{"formula": "non-crystalline Al2O3 with 7.2 surface OH groups per square nanometer", "case": "reaction C6H6N* + H2O → aniline + OH* at a full inhibitor layer of aniline (bound by aniline + OH* → C6H6N* + H2O; 4.5 per nm²), cell footprint 1.11 nm², gas pressure set to 10 Pa", "xc": "transition-state theory on rev-vdW-DF2//r2SCAN+rVV10", "remark": "r2SCAN+rVV10 missed its lab check on layers' densities and losses; a higher saddle may lie on the way; one patch of a glass that a learned potential made; the slab has a lower form", "Arrhenius activation energy of the reaction from the adsorbed state at 250 °C [eV]": 1.13, "log10 of the rate constant from the adsorbed state in s⁻¹ at 250 °C": 2.2, "log10 of the reverse rate constant in s⁻¹ at 250 °C": 4.4, "log10 of the probability of reaction per gas-surface collision at 250 °C": -7.4}
{"formula": "pristine Cu(100)", "case": "reaction HfCl4 → HfCl3* + Cl* at a full inhibitor layer of aniline (bound by aniline → C6H6N* + ½ H2; 3.9 per nm²), less one molecule per cell,, cell footprint 1.01 nm², gas pressure set to 10 Pa", "xc": "transition-state theory on rev-vdW-DF2//r2SCAN+rVV10", "remark": "not checked against measurements; with estimated vibrations", "Arrhenius activation energy of the reaction from the adsorbed state at 250 °C [eV]": 0.64, "log10 of the rate constant from the adsorbed state in s⁻¹ at 250 °C": 7.0, "log10 of the reverse rate constant in s⁻¹ at 250 °C": 11.6, "log10 of the one-way (forward) rate per site in s⁻¹ at 250 °C, with no reverse reaction": 4.1}
{"formula": "non-crystalline HfO2 with 6.7 surface OH groups per square nanometer", "case": "reaction [C4H10O3Si]H* + HfCp(NMe2)3 → [C4H10O3Si]Hf(C5H5)(NMe2)2* + HNMe2 (HfCp(NMe2)3 = (cyclopentadienyl)tris(dimethylamido)hafnium) at a full inhibitor layer of butyltrihydroxysilane (bound by Si(nBu)(OH)3 + OH* → SiC4H11O3* + H2O; 4.2 per nm²), less one molecule per cell,, cell footprint 1.19 nm², gas pressure set to 10 Pa", "xc": "transition-state theory on ωB97M-V//r2SCAN+rVV10", "remark": "not checked against measurements; an unconfirmed saddle; one patch of a glass that a learned potential made; the reference layer relaxed to a lower form; with estimated vibrations", "Arrhenius activation energy of the reaction from the adsorbed state at 250 °C [eV]": 0.24, "log10 of the rate constant from the adsorbed state in s⁻¹ at 250 °C": 8.7, "log10 of the reverse rate constant in s⁻¹ at 250 °C": 5.7, "log10 of the probability of reaction per gas-surface collision at 250 °C": -1.1}
{"formula": "bare TiN(100)", "case": "reaction Ru(EtCp)2 → C14H17Ru* + H* (by C-H scission, on the surface's metal atoms; Ru(EtCp)2 = bis(ethylcyclopentadienyl)ruthenium) at a full inhibitor layer of acetylacetone (enol) (bound by Hacac → C5H7O2* + ½ H2; 3.4 per nm²), less one molecule per cell,, 1.78 nm² cell, gas at 10 Pa", "xc": "transition-state theory on rev-vdW-DF2//r2SCAN+rVV10", "remark": "not checked against measurements; its electronic state is in doubt; with estimated vibrations", "Arrhenius activation energy of the reaction from the adsorbed state at 250 °C [eV]": 1.97, "log10 of the rate constant from the adsorbed state in s⁻¹ at 250 °C": -5.5, "log10 of the probability of reaction per gas-surface collision at 250 °C": -19.7}
{"formula": "pristine Ir(111)", "case": "reaction HfCl4 → HfCl3* + Cl*, cell footprint 1.02 nm², gas pressure set to 10 Pa", "xc": "transition-state theory on rev-vdW-DF2//r2SCAN+rVV10", "remark": "this method missed its lab check on sticking probabilities", "Arrhenius activation energy of the reaction from the adsorbed state at 250 °C [eV]": 0.43, "log10 of the rate constant from the adsorbed state in s⁻¹ at 250 °C": 9.2, "log10 of the reverse rate constant in s⁻¹ at 250 °C": 11.6, "log10 of the one-way (forward) rate per site in s⁻¹ at 250 °C, with no reverse reaction": 4.1}
{"formula": "pristine Ru(0001)", "case": "reaction BuSH → SBu* + H* (by S-H scission; BuSH = butanethiol), cell footprint 1.01 nm², gas pressure set to 10 Pa", "xc": "transition-state theory on optB88-vdW//r2SCAN+rVV10", "remark": "r2SCAN+rVV10 missed its lab check on sticking probabilities", "Arrhenius activation energy of the reaction from the adsorbed state at 250 °C [eV]": 0.11, "log10 of the rate constant from the adsorbed state in s⁻¹ at 250 °C": 11.2, "log10 of the reverse rate constant in s⁻¹ at 250 °C": -1.8, "log10 of the probability of reaction per gas-surface collision at 250 °C": 0.0}
{"formula": "pristine W(110)", "case": "reaction [CH3S]* + Mo(CO)6 → [CH3S]Mo(CO)5* + CO at a full inhibitor layer of methanethiol (bound by MeSH → CH3S* + ½ H2; 8.1 per nm²), cell footprint 1.48 nm², gas pressure set to 10 Pa", "xc": "transition-state theory on r2SCAN+rVV10", "remark": "not checked against measurements; a higher saddle may lie on the way; from a constrained structure, not a true saddle; with estimated vibrations", "Arrhenius activation energy of the reaction from the adsorbed state at 250 °C [eV]": 2.86, "log10 of the attempt frequency for reaction from the adsorbed state in s⁻¹ at 250 °C": 10.0, "log10 of the rate constant from the adsorbed state in s⁻¹ at 250 °C": -17.5, "log10 of the probability of reaction per gas-surface collision at 250 °C": -30.8}
{"formula": "OH- and NH-terminated β-Si3N4(0001) (6.0 OH/nm², 6.0 NH/nm²)", "case": "reaction O-H* + Hf(MeCp)2Me(OMe) → O-Hf(MeCp)2(OMe)* + CH4 (Hf(MeCp)2Me(OMe) = methoxo(methyl)bis(methylcyclopentadienyl)hafnium), cell footprint 1.50 nm², gas pressure set to 10 Pa", "xc": "transition-state theory on rev-vdW-DF2//r2SCAN+rVV10", "remark": "this method missed its lab check on sticking probabilities; a lower path may exist; the slab has a lower form; with estimated vibrations", "Arrhenius activation energy of the reaction from the adsorbed state at 250 °C [eV]": 0.74, "log10 of the rate constant from the adsorbed state in s⁻¹ at 250 °C": 7.0, "log10 of the reverse rate constant in s⁻¹ at 250 °C": -7.9, "log10 of the probability of reaction per gas-surface collision at 250 °C": -4.2}
{"formula": "amorphous SiO2 with 4.1 OH per nm²", "case": "reaction O-H* + MoOCl4 → O-MoOCl3* + HCl, 1.45 nm² cell, gas at 10 Pa", "xc": "transition-state theory on optB88-vdW//r2SCAN+rVV10", "remark": "r2SCAN+rVV10 missed its lab check on sticking probabilities; one patch of a glass that a learned potential made; the slab has a lower form", "Arrhenius activation energy of the reaction from the adsorbed state at 250 °C [eV]": 0.41, "log10 of the rate constant from the adsorbed state in s⁻¹ at 250 °C": 8.3, "log10 of the reverse rate constant in s⁻¹ at 250 °C": 11.5, "log10 of the probability of reaction per gas-surface collision at 250 °C": -1.1}
{"formula": "bare Mo(110)", "case": "reaction AcOH → C2H3O* + O* + H* (in which further bonds part too; AcOH = acetic acid), 1.12 nm² cell, gas at 10 Pa", "xc": "transition-state theory on r2SCAN+rVV10", "remark": "this method missed its lab check on sticking probabilities; the adsorbed molecule has a nearly broken bond", "Arrhenius activation energy of the reaction from the adsorbed state at 250 °C [eV]": 0.37, "log10 of the attempt frequency for reaction from the adsorbed state in s⁻¹ at 250 °C": 13.1, "log10 of the rate constant from the adsorbed state in s⁻¹ at 250 °C": 9.6}
{"formula": "Cu2O(100) with 5.6 bridging OH per nm² (a model of copper's native oxide), carrying the product of Ru(EtCp)2 → C14H17Ru* + H* (by C-H scission, and then H2O leaves to the gas, taking the surface's OH with it)", "case": "reaction Ru(EtCp)(C7H8)* + H2 → RuH(C7H8)* + EtCpH, cell footprint 1.43 nm², gas pressure set to 10 Pa", "xc": "transition-state theory on optB88-vdW//r2SCAN+rVV10", "remark": "not checked against measurements; the precursor's own reaction is doubtful; the reference surface relaxed to a lower form; the surface rearranged as it relaxed", "Arrhenius activation energy of the reaction from the adsorbed state at 250 °C [eV]": 1.78, "log10 of the rate constant from the adsorbed state in s⁻¹ at 250 °C": -6.0, "log10 of the reverse rate constant in s⁻¹ at 250 °C": 12.6, "E_a for desorption of the gaseous product (Arrhenius, 250 °C) [eV]": 0.89, "base-10 logarithm of the product desorption rate constant in s⁻¹ at 250 °C": 10.1, "log10 of the probability of reaction per gas-surface collision at 250 °C": -21.3}
{"formula": "non-crystalline TiO2 with 4.1 surface OH groups per square nanometer", "case": "reaction [C4H9S]* + Ru(tmm)(CO)3 → [C4H9S]Ru(tmm)(CO)2* + CO (Ru(tmm)(CO)3 = tricarbonyl(trimethylenemethane)ruthenium) at a full inhibitor layer of butanethiol (bound by BuSH + OH* → C4H9S* + H2O; 2.7 per nm²), cell footprint 1.46 nm², gas pressure set to 10 Pa", "xc": "transition-state theory on HSE06-D3(BJ)//r2SCAN+rVV10", "remark": "not checked against measurements; from a constrained structure, not a true saddle; one patch of a glass that a learned potential made; with estimated vibrations", "Arrhenius activation energy of the reaction from the adsorbed state at 250 °C [eV]": 1.49, "log10 of the rate constant from the adsorbed state in s⁻¹ at 250 °C": -1.6, "log10 of the reverse rate constant in s⁻¹ at 250 °C": 9.3, "log10 of the probability of reaction per gas-surface collision at 250 °C": -12.3}
{"formula": "non-crystalline Ta2O5 with 4.7 surface OH groups per square nanometer", "case": "reaction [C2H3O2]H* + Ru(EtCp)2 → [C2H3O2]Ru(EtCp)* + EtCpH (Ru(EtCp)2 = bis(ethylcyclopentadienyl)ruthenium) at a full inhibitor layer of acetic acid (bound by AcOH + OH* → C2H3O2* + H2O; 3.9 per nm²), cell footprint 1.27 nm², gas pressure set to 10 Pa", "xc": "transition-state theory on ωB97M-V//r2SCAN+rVV10", "remark": "not checked against measurements; one patch of a glass that a learned potential made; the reference layer relaxed to a lower form; the slab has a lower form; with estimated vibrations", "Arrhenius activation energy of the reaction from the adsorbed state at 250 °C [eV]": 1.78, "log10 of the rate constant from the adsorbed state in s⁻¹ at 250 °C": -3.3, "log10 of the reverse rate constant in s⁻¹ at 250 °C": 7.7, "E_a for desorption of the gaseous product (Arrhenius, 250 °C) [eV]": 0.60, "base-10 logarithm of the product desorption rate constant in s⁻¹ at 250 °C": 9.2, "log10 of the probability of reaction per gas-surface collision at 250 °C": -13.6}
{"formula": "bare C54-TiSi2(001)", "case": "reaction HfCp2Me2 → Hf(C5H5)Me2* + C5H5* (HfCp2Me2 = bis(cyclopentadienyl)dimethylhafnium), 1.57 nm² cell, gas at 10 Pa", "xc": "transition-state theory on r2SCAN+rVV10", "remark": "this method missed its lab check on sticking probabilities; a lower, reacted state exists; other bonds change too; the saddle may be that of another motion; the slab has a lower form", "Arrhenius activation energy of the reaction from the adsorbed state at 250 °C [eV]": 0.31, "log10 of the attempt frequency for reaction from the adsorbed state in s⁻¹ at 250 °C": 10.8, "log10 of the rate constant from the adsorbed state in s⁻¹ at 250 °C": 7.8, "log10 of the reverse rate constant in s⁻¹ at 250 °C": -0.6, "log10 of the one-way (forward) rate per site in s⁻¹ at 250 °C, with no reverse reaction": 4.1}
{"formula": "H/Si0.5Ge0.5(100)-(2×1) (two H per dimer, one on each atom)", "case": "reaction SiH3Me → SiH2Me* + H* (opening one of the surface's Si-Ge bonds; SiH3Me = methylsilane), cell footprint 1.22 nm², gas pressure set to 10 Pa", "xc": "transition-state theory on ωB97M-V//r2SCAN+rVV10", "remark": "r2SCAN+rVV10 missed its lab check on sticking probabilities; one random arrangement of the alloy; with estimated vibrations", "Arrhenius activation energy of the reaction from the adsorbed state at 250 °C [eV]": 2.09, "log10 of the rate constant from the adsorbed state in s⁻¹ at 250 °C": -7.2, "log10 of the reverse rate constant in s⁻¹ at 250 °C": -7.8, "log10 of the probability of reaction per gas-surface collision at 250 °C": -19.9}
{"formula": "amorphous MoO3 with an OH density of 4.1 nm⁻², as a model of native Mo oxide", "case": "reaction O-H* + MoCl5 → O-MoCl4* + HCl at a full inhibitor layer of aniline (bound by aniline + OH* → C6H6N* + H2O; 2.7 per nm²), less one molecule per cell,, cell footprint 1.46 nm², gas pressure set to 10 Pa", "xc": "transition-state theory on rev-vdW-DF2//r2SCAN+rVV10", "remark": "not checked against measurements; from a constrained structure, not a true saddle; one patch of a glass that a learned potential made; the constraint may raise the top; with estimated vibrations", "Arrhenius activation energy of the reaction from the adsorbed state at 400 °C [eV]": 1.10, "log10 of the rate constant from the adsorbed state in s⁻¹ at 400 °C": 4.9, "log10 of the reverse rate constant in s⁻¹ at 400 °C": 10.7, "log10 of the probability of reaction per gas-surface collision at 400 °C": -1.1}